{"formula": "ordered Hf0.5Zr0.5O2", "sg": "Pc", "case": "zirconium-site lanthanum, polar orthorhombic phase, Hf and Zr in alternate (001) planes, charge 0, spin 1/2, about C1 symmetry, nucleus: O with 1 Zr at 2.12 Å, 2 Hf at 2.13 to 2.24 Å and 1 La at 2.44 Å, 4.67 Å from the atom with the most spin", "xc": "r2SCAN on HSE06 geometries", "remark": "a lower, rearranged state exists; in a test radical the isotropic part was over 25% off the all-electron value", "a_iso(¹⁷O) [MHz]": -4.82, "¹⁷O anisotropic HFCC A_aniso (A∥ = A_iso + 2A_aniso) [MHz]": -3.91}
{"formula": "dissociative (e,2e) ionization of gas-phase Si(SiH3)F2 to SiH3⁺ and neutral SiF2", "xc": "CCSD(T)//ωB97X-D3(BJ)", "remark": "not checked against measurements", "reaction threshold energy from thermochemistry at 0 K [eV]": 9.24}
{"formula": "SiI2N(CH3)2 adsorbate on Mo3Si(110), Si-terminated", "xc": "rev-vdW-DF2", "remark": "some starts fell apart, so it may be short-lived", "smallest bond length between Si of the adsorbate and Mo of the surface [Å]": 2.46, "smallest bond length between I of the adsorbate and Mo of the surface [Å]": 2.95, "d_max(C-N) within the adsorbate [Å]": 1.46, "d(N–Si) in the adsorbate [Å]": 1.71, "d(Si–I) in the adsorbate [Å]": 2.75}
{"formula": "reaction cyclo[CH2CH2CH2CH2CH]* → cyclo[CH2CH2CH2CHCH]* + H* on Ni/Si-terminated NiSi(010) (axes b < a < c)", "xc": "optB88-vdW//rev-vdW-DF2", "remark": "not checked against measurements", "energy change of the surface reaction, each species adsorbed on its own [eV]": -0.44}
{"formula": "InGaZnO4 (amorphous, low density, 5.53 g/cm³)", "case": "O atom (bonded to 1 In and 3 Zn at 1.93 to 2.10 Å), melt-quench model no. 3, without defects", "xc": "HSE06 on r2SCAN geometries", "remark": "such values missed their lab check; a learned potential made the glass", "electric quadrupole coupling constant C_Q of the O-17 nucleus [MHz]": 2.00}
{"formula": "Mo(110), with half a layer of O in threefold hollows (2×1)", "case": "N atom (bonded to 2 C and Hf; one of 2 alike) of intact adsorbed Hf(NMe2)4, coverage 0.89 per nm²", "xc": "r2SCAN+rVV10", "remark": "partly dissociated, with a bond stretched by over 18%; at best metastable, as a reacted form is lower", "bond distance R(N–C) [Å]": 1.45, "bond distance R(N–Hf) [Å]": 2.05, "height above the topmost non-hydrogen atom of the adsorbate-free surface [Å]": 3.1}
{"formula": "Si(001)-(2×1) surface terminated with hydrogen except at the reaction site", "case": "band of the antisymmetric Ge-H stretch of GeH3 bonded to Ge (mixed with the antisymmetric Ge-H stretch of GeH3 bonded to Si; 2 modes per cell) at the reacting site after the step Ge2H6(g) → GeH3* + GeH3* (at neighbouring atoms of two dimers in one row (bare Si and bare Ge)), in-plane cell area of 2.4 nm²", "xc": "r2SCAN+rVV10", "remark": "the product may have lower forms", "ω_harm (lowest mode of the band) [1/cm]": 2136, "harmonic vibrational frequency of the band's highest mode [1/cm]": 2152, "harmonic wavenumber for polarization perpendicular to the surface [1/cm]": 2152, "IR frequency in the harmonic approximation, with the E-field along the surface [1/cm]": 2140}
{"formula": "orthorhombic HfO2 (Pbcn, nonpolar) with cation substitution levels of 12.5% Al and 6.25% Ge and a compensating O-site vacancy fraction of 3.12%", "case": "zero pressure, one Hf26Al4Ge2O62 SQS", "xc": "HSE06 on r2SCAN+rVV10 geometries", "remark": "not checked against measurements", "calculated electronic band gap (counting any defect levels) [eV]": 5.05}
{"formula": "gas-phase reaction AlMe2(OiPr) + NH3 → AlMe(NH2)(OiPr) + CH4", "xc": "transition-state theory on ωB97M(2)//PBE0-D3(BJ)", "remark": "not checked against measurements; the barrier from the reactants' complex may be much higher", "base-10 logarithm of the per-molecule reaction rate in s⁻¹ at 200 °C and p(co-reactant) = 100 Pa": -1.8, "base-10 logarithm of the per-molecule reaction rate in s⁻¹ at 300 °C and p(co-reactant) = 100 Pa": -1.1, "base-10 logarithm of the per-molecule reaction rate in s⁻¹ at 400 °C and p(co-reactant) = 100 Pa": -0.5}
{"formula": "step MoCl5* + H* → MoCl4* + HCl* on the Si-terminated (112) facet of the tetragonal phase of MoSi2", "xc": "rev-vdW-DF2", "remark": "this method puts whole depositions too far uphill", "energy change of the surface reaction, each species adsorbed on its own [eV]": 1.25}
{"formula": "gas-phase reaction TaCl4(NHEt) → TaHCl4 + HN=CHMe", "xc": "transition-state theory on ωB97M-V//PBE0-D3(BJ)", "remark": "not checked against measurements; the saddle lies below the separated products", "log10 of the first-order rate coefficient at the high-pressure limit, in s⁻¹, at 200 °C": -4.2, "log10 of the first-order rate coefficient at the high-pressure limit, in s⁻¹, at 300 °C": -1.2, "log10 of the first-order rate coefficient at the high-pressure limit, in s⁻¹, at 400 °C": 1.0}
{"formula": "the reaction CH3C(O)O* → CH3CO* + O* on Cu(111)", "xc": "rev-vdW-DF2", "C-O separation at the saddle point for the dissociating bond [Å]": 2.07, "ν_imag of the transition state (magnitude, slab frozen) [1/cm]": 193, "Bader charge on the adsorbate in the transition state (net) [e]": -1.03, "E_ZPE(TS) − E_ZPE(IS) [eV]": -0.08}
{"formula": "one O-for-Al substitution 1.1 Å deep in Al3Ta(110) with Al termination", "case": "relaxed O position: off-site", "xc": "rev-vdW-DF2", "remark": "metastable, as a structure with a displaced host atom lies lower", "signed vertical distance of O above the clean slab's top atoms [Å]": 0.12, "distance of O from the ideal lattice position [Å]": 1.65, "O–Al nearest-neighbour distance [Å]": 1.86, "O–Ta nearest-neighbour distance [Å]": 2.10, "Bader charge on O [e]": -1.54, "largest shift in a host atom's position [Å]": 0.32}
{"formula": "amorphous In-Ga oxide (In:Ga = 1:5)", "case": "O atom (bonded to 1 In and 2 Ga; 2.93 Å from the defect) at interstitial H (charge -1; as a hydroxyl; nearest metals Ga at 2.5 Å, In at 2.5 Å, Ga at 2.5 Å, Ga at 2.8 Å and In at 2.9 Å)", "xc": "r²SCAN", "remark": "such values missed their lab check; a learned potential made the glass; metals trap two of the electrons, and in HSE06 such forms are almost never as stable as charge +1", "electric quadrupole coupling constant C_Q of the O-17 nucleus [MHz]": 5.57, "EFG tensor asymmetry": 0.54}
{"formula": "OH-terminated amorphous SiO2 (4.1 OH nm⁻²)", "case": "tricarbonyl(trimethylenemethane)ruthenium adsorbed on a full inhibitor layer of (3-aminopropyl)triethoxysilane (bound by APTES + H* → SiC7H18NO2* + C2H6O; 1.4 per nm²), less one molecule per cell,, A = 1.45 nm² per cell", "xc": "ωB97M-V//r2SCAN+rVV10", "remark": "not checked against measurements; one patch of a glass that a learned potential made; the slab has a lower form", "energy of molecular adsorption, with negative values meaning bound [eV]": -0.80}
{"formula": "organosilicate glass (SiCOH) with two methyl groups to three Si (modelled as Si27C18O45H54)", "case": "reaction Si-O + HF → Si-F + H-O of one molecule with one Si-O bond, at one 1.63 Å bond picked as typical, with the attacked Si bonded to 3 O and 1 C, and the leaving O to 2 Si at an angle of 145° to the bond", "xc": "transition-state theory on r2SCAN+rVV10", "remark": "not checked against measurements; the glass is a bond-switching model; no tunnelling or back reaction", "log₁₀ A (pre-exponential factor A in s⁻¹, with zero-point correction, 900 °C)": 11.6}
{"formula": "anatase TiO2 with 1 Mg for Ti and 2 F for O in 8 formula units", "case": "lowest arrangement found, stress-free, space group Cm, the ideal anatase cell's axes a ≤ b", "xc": "PBEsol", "remark": "the same calculation in r2SCAN+rVV10 missed its lab check", "ω_soft (E ∥ a) [1/cm]": 125, "polar soft-mode frequency ω_SM along b [1/cm]": 165, "soft TO mode frequency for E ∥ c [1/cm]": 295, "fraction of the a-axis ionic permittivity due to the soft mode": 0.13, "relative weight of the soft mode in the phonon part of the permittivity (E ∥ b)": 0.21, "soft-mode share of the c-axis lattice permittivity": 0.20}
{"formula": "amorphous mixed oxide of indium, gallium and zinc in the atomic proportions 2:1:2", "case": "O atom (bonded to 2 In, 1 Ga and 1 Zn; 3.30 Å from the defect) at interstitial H (charge -1; as a hydroxyl; nearest metals Ga at 2.3 Å, In at 2.4 Å, In at 2.6 Å, Zn at 2.7 Å and In at 2.9 Å)", "xc": "r²SCAN", "remark": "such values missed their lab check; a learned potential made the glass; metals trap two of the electrons, and in HSE06 such forms are almost never as stable as charge +1", "electric quadrupole coupling constant C_Q of the O-17 nucleus [MHz]": -2.04, "EFG tensor asymmetry": 0.55}
{"formula": "InAs", "sg": "F-43m", "case": "Ge substituting for In at the (111) coherent twin boundary, rotation-type twin, total supercell charge +1", "xc": "HSE06 on r2SCAN geometries", "remark": "not checked against measurements", "dopant segregation energy at the site closest to the fault plane, taken from the side of the polar fault with the lower dopant energy, negative values meaning segregation is favored [eV]": 0.023, "minimum segregation energy over sites near the planar fault, for the side of the polar fault on which the defect has the lower energy, negative if bound to the fault [eV]": -0.004}
{"formula": "Co interstitial in a-Si3N4", "case": "total charge 0, sample mean over the set of cells", "xc": "PBEsol on r2SCAN geometries", "remark": "not checked against measurements; a learned potential made the glass; an electronic state is unsure; the guest binds to a flaw of the glass in some cells; charge or spin leaves the guest in some cells; a lower path may be missing", "ΔE‡ for 10 Å migration from the lowest-energy site [eV]": 2.51}
{"formula": "amorphous mixed oxide of indium, gallium and zinc in the atomic proportions 2:1:3", "case": "O atom (bonded to 2 In and 2 Zn; 2.77 Å from the defect) at an O vacancy (charge 0; the missing O was bonded to 2 In and 1 Zn; nearest metals Zn at 1.7 Å, In at 1.9 Å, In at 2.1 Å, In at 3.3 Å and Zn at 3.5 Å)", "xc": "HSE06 on r2SCAN geometries", "remark": "such values missed their lab check; a learned potential made the glass; it may ionize in a larger cell", "electric quadrupole coupling constant C_Q of the O-17 nucleus [MHz]": -2.24}
{"formula": "corundum (Al2O3)", "case": "aluminum-site bismuth, neutral defects at 1e20 cm⁻³", "xc": "HSE06 (partly with r2SCAN force constants) + T-matrix and Boltzmann transport", "remark": "the same calculation in r2SCAN missed its lab check", "mode-averaged phonon-defect scattering rate at 2 THz with only the interatomic force constants (IFCs) perturbed [ns⁻¹]": 0.82, "mode-averaged phonon-defect scattering rate at 3 THz with only the interatomic force constants (IFCs) perturbed [ns⁻¹]": 4.4, "mode-averaged phonon-defect scattering rate at 4 THz with only the interatomic force constants (IFCs) perturbed [ns⁻¹]": 16, "mode-averaged phonon-defect scattering rate at 6 THz with only the interatomic force constants (IFCs) perturbed [ns⁻¹]": 170, "mode-averaged phonon-defect scattering rate at 8 THz with only the interatomic force constants (IFCs) perturbed [ns⁻¹]": 180, "mode-averaged phonon-defect scattering rate at 12 THz with only the interatomic force constants (IFCs) perturbed [ns⁻¹]": 200}
{"formula": "wurtzite ZnS with Cd on 25% of the cation sites", "case": "stress-free, one quasi-random Zn36Cd12S48 cell", "xc": "HSE06", "remark": "not checked against measurements", "cell parameter a [Å]": 3.916, "c-axis lattice parameter [Å]": 6.398}
{"formula": "the reaction BH* → B* + H* on Ru(10-11)", "xc": "harmonic transition-state theory on rev-vdW-DF2", "remark": "this method missed its lab check on barriers", "200 °C forward rate constant, log10(k/s⁻¹)": 12.3, "300 °C forward rate constant, log10(k/s⁻¹)": 12.4, "400 °C forward rate constant, log10(k/s⁻¹)": 12.4, "log10 of the reverse rate constant in s⁻¹ at 300 °C, per site at unit coverages": 8.5}